DFT results

At the r2SCAN level, HfMnAl5 [P4/mmm] shows a mean atomic volume of 16.6 A^3/atom.

According to r2SCAN, YCoIn2 [Cmcm] has a mean atomic volume of 21.1 A^3/atom.

According to r²SCAN+U, Sr3PaV2O9 [P1] has a mean atomic volume of 13.2 A^3/atom.

At the r2SCAN level, MgZr4Ir5 [P4/mmm] shows a mean atomic volume of 17.3 A^3/atom.

According to r2SCAN, Ir5CuGa4 [P4/mmm] has a mean atomic volume of 13.6 A^3/atom.

At the r2SCAN level, TaMnAl2 [P4mm] shows a mean atomic volume of 14.4 A^3/atom.

At the r2SCAN level, K3AcNb2O8 [P-3m1] shows a mean atomic volume of 19.6 A^3/atom.

According to r²SCAN+U, Li4UF8 [Pnma] has a mean atomic volume of 10.8 A^3/atom.